Computed values

Compound, Space group, Case, Functional, Remark, Result
Σ7 (111) twist grain boundary in diamond-cubic Si, -, -, DFT-r2SCAN, "from thin grains and few k-points, so it can be tenths of an eV off; may depend on the cell's size", highest occupied level relative to the bulk valence band maximum 0.03 eV; lowest empty level relative to the bulk conduction band minimum 0.22 eV
SiH2I2 adsorbate on non-crystalline InGaZnO4 with an areal density of 6.9 OH groups per nm², -, associative (non-dissociative) adsorption at 0.86 nm⁻², ωB97M-V//r2SCAN+rVV10, "not checked against measurements; one small patch, and a learned potential made the glass; the surface is metastable, as it has a lower form; at best metastable, as a reacted form is lower in r2SCAN+rVV10", adsorption energy (negative if bound) -0.91 eV
amorphous In2O3, -, "In atom (neighbours O at 2.14, 2.14, 2.15, 2.20, 2.24 and 2.41 Å; nearest metal In at 3.34 Å), defect-free, quenched sample 4", DFT-r2SCAN, not checked against measurements; a learned potential made the glass, initial-state In 1s binding-energy shift (relative to its element's mean in the defect-free film) -0.12 eV
bare W(110) versus amorphous Si3N4 with 4.3 NH2 and 4.3 NH per nm², -, "initial uptake of tetrakis(dimethylamido)molybdenum after the inhibitor (dimethylamino)trimethylsilane (100 Pa; a full layer wherever it stays), precursor partial pressure 10 Pa", transition-state theory on optB88-vdW//r2SCAN+rVV10 (no better than guessing on published processes), "r2SCAN+rVV10 missed its lab check on sticking probabilities; first steps on ideal surfaces, not a film's selectivity; one patch of a glass that a learned potential made; the reference surface relaxed to a lower form; the slab has a lower form; this approach missed its lab check on selectivity; uptake on W(110) may be too high", log10 of the uptake rate on W(110) over that on Si3N4 (150 °C) -16.0; log10 of the uptake rate on W(110) over that on Si3N4 (250 °C) -13.6; log10 of the uptake rate on W(110) over that on Si3N4 (350 °C) -12.0
beta-Si3N4, P63/m, "interstitial Si, net spin 1 μB at charge -3 and 0 μB at charge -4, in a metastable form at charge -3", DFT-HSE06, an unsure charge correction, mass-weighted displacement ΔQ between the charge states (-3/-4) 1.88 amu^½ Å; largest displacement of an atom between the charge states (-3/-4) 0.20 Å
conversion of adsorbed CH3CH(CH2)NC and adsorbed oxygen into adsorbed CH3C(CH2)NC and adsorbed OH on Ni(111), -, -, rev-vdW-DF2, this method missed its lab check, activation barrier from the separately adsorbed reactants 0.93 eV
Si(nPr)Cl3 adsorbed on bare W(110), -, "coverage 0.88 per nm², reacted: split into SiC3H7 (on W) and 3 × Cl (on W), 3 Si-Cl bonds opened", vdW-DF2, the same calculation in r2SCAN+rVV10 missed its lab check; other products may be lower, reactive adsorption energy from the gas (negative if exothermic) -3.71 eV
alpha-quartz SiO2, P3221, "Ge on Si's site next to interstitial H, charge +1, C1 symmetry", PBEsol at r2SCAN's lattice, -, "bond length H-O (at the defect, 72-site cell, one k-point) 1.008 Å; distance H···O (to the nearest acceptor that the defect's H faces, 72-site cell, one k-point) 2.016 Å"
a 5-atom Co cluster on bare β-Mo2N(001), -, "lowest form found, unreacted with the surface", r2SCAN+rVV10, "this method missed its lab check; rests on an intact structure that is metastable against reacting with the surface; the slab's magnetism may be an artefact; the reference is hcp Co, though this method puts fcc lower", energy per atom relative to the bulk metal 0.85 eV
aqueous cleavage of the Al-O bond of Al(OH)2(H2O)-OSi(OH)3 (a cluster model of a silicate of Al) by two HF, -, "via initial addition of the incoming ligand to the metal, 1 M etchant as a preformed complex, 3 added explicit waters", LC-ωPBE-D3(BJ)/SMD//B3LYP-D4, "this method missed its lab check; includes the metal's uptake of water; the metal may hold too few waters; forms with a further bridge, which can be much lower, were left out", "Gibbs energy of the reactant complex relative to the separated reactants (25 °C) -25.3 kJ/mol; Gibbs energy of the first transition state relative to the separated reactants (Al-F forms and H transfer, 25 °C) 2.1 kJ/mol; Gibbs energy of the first intermediate relative to the separated reactants (with the bond whole and a new group other than water on the metal, 25 °C) -61.5 kJ/mol; Gibbs energy of the second transition state relative to the separated reactants (Al-F forms, 25 °C) -26.8 kJ/mol; Gibbs energy of the second intermediate relative to the separated reactants (with the bond whole and a new group other than water on the metal, 25 °C) -87.0 kJ/mol; Gibbs energy of the third transition state relative to the separated reactants (2 H transfers, 25 °C) -50.4 kJ/mol"
the reactant complex of the gas-phase protolysis SnCl2 + CH3OH → Sn(CH3O)Cl + HCl, -, singlet, ωB97X-D3(BJ), -, H-Cl distance (bond that the reaction forms) 2.51 Å; H-Cl Mayer bond order (bond that the reaction forms) 0.05
non-crystalline In–Ga–Zn oxide with [In]:[Ga]:[Zn] = 4:2:3, -, "Ga atom (bonded to 4 O; 3.88 Å from the defect) at interstitial H (charge +1; as a hydroxyl; nearest metals Zn at 2.3 Å, Zn at 2.4 Å, Zn at 2.8 Å, In at 2.9 Å and Zn at 2.9 Å)", LAK on r2SCAN geometries, "such values missed their lab check; a learned potential made the glass; the sign means little, as η is near 1", quadrupole coupling C_Q of ⁷¹Ga 10.3 MHz
BaP2Ru2, "I4/mmm, tetragonal", at the r2SCAN equilibrium geometry, LAK, -, mean Fermi velocity 5.37 ×10⁵ m/s
gaseous SiCl2I2, -, name: dichlorodiiodosilane, ωB97X-D3(BJ), -, Si-Cl distance (center to ligand) 2.027 Å; Si-I distance (center to ligand) 2.391 Å; Cl-Si-Cl angle 109 degrees; Cl-Si-I angle 109 degrees; I-Si-I angle 110 degrees
zirconium(III) nitride (ZrN), "Fm-3m, cubic", C at a vacancy trap on the N sublattice, DFT-r2SCAN, not checked against measurements, log10 of the vacancies per host atom needed to trap half of the C (100 °C) -80.7; log10 of the vacancies per host atom needed to trap half of the C (400 °C) -44.5; log10 of the vacancies per host atom needed to trap half of the C (800 °C) -27.7
wurtzite zinc monoxide, -, "oxygen divacancy (V(O)–V(O)), charge +1, spin 1/2, about C1 symmetry, nucleus: Zn with 3 O at 1.95 to 1.97 Å, 5.58 Å from the atom with the most spin", DFT-HSE06, this charge is never the stable one; the isotropic part lacks core polarization, principal ⁶⁷Zn hyperfine value (smallest in size) 32.9 MHz; principal ⁶⁷Zn hyperfine value (middle in size) 33.0 MHz; principal ⁶⁷Zn hyperfine value (largest in size) 37.5 MHz